Computed values

lithium zinc antimonide [P4/nmm] by r2SCAN => mass per unit volume 5.13 g/cm³, energy relative to the most stable decomposition products 62 meV/atom, energy of cohesion 2.26 eV atom⁻¹ [experiment: LiZnSb (GaGeLi type, P63mc): density 5.222 g/cm³]
trichromium silicide [Pm-3n] by r2SCAN => mass per unit volume 6.67 g/cm³, energy relative to the most stable decomposition products -17 meV/atom, energy of cohesion 3.94 eV atom⁻¹, DOS at E_F 0.58 per eV per atom [experiment: density 6.52 g/cm³ (A15, pycnometric)]
KCaP [P4/nmm] by r2SCAN => mass per unit volume 1.95 g/cm³, energy relative to the most stable decomposition products -71 meV/atom, energy of cohesion 3.08 eV atom⁻¹
Zr2PdH2 [I4/mmm] by r2SCAN => mass per unit volume 7.48 g/cm³, energy relative to the most stable decomposition products 61 meV/atom, energy of cohesion 4.62 eV atom⁻¹, DOS at E_F 0.68 per eV per atom
Re3Ni [P6_3/mmc] by r2SCAN => mass per unit volume 18.92 g/cm³, energy relative to the most stable decomposition products -102 meV/atom, energy of cohesion 6.82 eV atom⁻¹, DOS at E_F 0.34 per eV per atom
KLiO [P4/nmm] by r2SCAN => mass per unit volume 2.65 g/cm³, energy relative to the most stable decomposition products 18 meV/atom, energy of cohesion 3.31 eV atom⁻¹
LiHg3 [P6_3/mmc] by r2SCAN => mass per unit volume 11.75 g/cm³, energy relative to the most stable decomposition products -5 meV/atom, energy of cohesion 0.95 eV atom⁻¹, DOS at E_F 0.30 per eV per atom
KCaAs [P4/nmm] by r2SCAN => mass per unit volume 2.56 g/cm³, energy relative to the most stable decomposition products -70 meV/atom, energy of cohesion 2.97 eV atom⁻¹